We ran r2SCAN on Si at the Σ13 (431)[-111] symmetric tilt grain boundary in bcc Mo (most stable site, one solute atom per 1.01 nm²) and found that its shortest Si-Mo distance from the solute is 2.47 Å, its Bader charge of the Si solute is -0.66 e and its Voronoi volume of the Si solute is 15.0 Å³.